PBEsol predicts that tetragonal AlGa3Zn4Ca2 (space group #115) has a lattice constant a of 4.073 Å and a lattice constant c of 11.09 Å. PBEsol predicts that orthorhombic CdAg2GeTe4 (space group #42) has a lattice constant a of 8.928 Å, a lattice constant b of 8.954 Å, a lattice constant c of 12.52 Å, a density of 6.049 g/cm³, a mean distance to the nearest neighbour of 2.682 Å and a mean distance from Ag to its 4 nearest neighbours of 2.720 Å. PBEsol gives Co-site Fe (FeCo) (next to 6 Co and 6 Cu) in rhombohedral Cu3NiCo4 (space group #166) (1/16 substitution) a lattice constant a of 4.957 Å, a lattice constant c of 12.13 Å, a mean distance from the doped site to its 12 nearest neighbours of 2.484 Å and a change in volume per atom of 0.197 %. r²SCAN predicts that Co-site Mn (MnCo) (9-fold site) in orthorhombic ZnCo2Y6 (space group #71) (1/8 substitution) (remark: doubtful) has a lattice constant a of 9.319 Å, a lattice constant b of 9.676 Å, a lattice constant c of 9.980 Å, a mean distance from the doped site to its nearest neighbour of 2.215 Å and a change in volume per atom of 2.690 %. r²SCAN predicts that Sr-site Y (YSr) (site 3 of 3) in rhombohedral Sc4Sr3O9 (space group #146) (1/6 substitution) has a lattice constant a of 5.641 Å, a lattice constant c of 23.69 Å, a mean distance from the doped site to its 3 nearest neighbours of 2.255 Å and a change in volume per atom of -0.712 %. r²SCAN gives Sn substituting for Ge in BaMg2AgGe (space group I4mm) (1 in 5) a lattice constant a of 4.612 Å, a lattice constant c of 12.22 Å, a mean distance from the doped site to its 5 nearest neighbours of 2.890 Å and a change in volume per atom of 1.937 %. HSE06 predicts that orthorhombic K5H4F (space group #71) has a lattice constant a of 3.954 Å, a lattice constant b of 5.592 Å and a lattice constant c of 19.82 Å. r²SCAN gives Bi-site Sn (SnBi) in monoclinic BiNiF5 (space group #15) (1/4 substitution) (remark: not the ground state) a lattice constant a of 9.084 Å, a lattice constant b of 6.593 Å, a lattice constant c of 7.645 Å, a mean distance from the doped site to its 7 nearest neighbours of 2.233 Å and a change in volume per atom of -2.473 %.